When Hf on Y's site in YAl3N4 [Cm] (an ordered alloy) is calculated with r2SCAN with HSE06 band edges (remark: a further charge may be stable; this method missed its lab check), the most positive stable charge state is 1 e and the lowest stable defect charge state is 0.00 e.
When Bᵢ in Si₂ON₂ [Cmc2₁, #36] is calculated with DD-RSH-CAM (remark: a lower state may be missing; this method missed its lab check), the most positive stable charge state is 3 e.